Computed values

Q: What does r2SCAN+U give for NiCr2PaO8 in I-4m2?
A: The formation energy from the elements is -2.2 eV per atom.

Q: What does r²SCAN give for SrLaSi2 in Amm2?
A: The formation energy from the elements is -0.6 eV per atom.

Q: What does r²SCAN give for VFe4Pd in F-43m?
A: The formation energy from the elements is 0.0 eV per atom.

Q: What does r2SCAN+rVV10 give for InPu2Br6 in P-31m?
A: The formation energy from the elements is -1.6 eV per atom.

Task: estimate the r2SCAN+rVV10 result for Eu3SnI8 in R-3m.
Answer: formation energy from the elements -1.5 eV per atom

Q: What does r2SCAN+U give for CaMo2O4 in Cm?
A: The formation energy from the elements is -2.3 eV per atom.

Task: estimate the r²SCAN result for La2MgRh4Si3 in P-4m2.
Answer: formation energy from the elements -1.0 eV per atom

Q: What does r2SCAN+rVV10 give for Rb2CuTaTe4 in Fddd?
A: The formation energy from the elements is -0.7 eV per atom.

Q: What does r²SCAN give for La2MnSi in Amm2?
A: The formation energy from the elements is -0.4 eV per atom.

Task: estimate the r²SCAN result for Ba2PtCu3Sb4 in P-4m2.
Answer: formation energy from the elements -0.6 eV per atom

Q: What does r²SCAN give for Nb3AsS3 in P63/m?
A: The formation energy from the elements is -1.1 eV per atom.

Q: What does r²SCAN give for Sr3Pd4Al2 in C2/m?
A: The formation energy from the elements is -0.7 eV per atom.

Q: What does r2SCAN+rVV10 give for BaIrSb2 in Cmcm?
A: The formation energy from the elements is -0.8 eV per atom.

Q: What does r²SCAN give for Ca2Rh3PtSb4 in P-4m2?
A: The formation energy from the elements is -0.7 eV per atom.

Task: estimate the r²SCAN result for CaGeO2(OH)2 in Cc.
Answer: formation energy from the elements -2.0 eV per atom

Task: estimate the r2SCAN+rVV10 result for Sn4AsTeSe2 in P2/m.
Answer: formation energy from the elements -0.3 eV per atom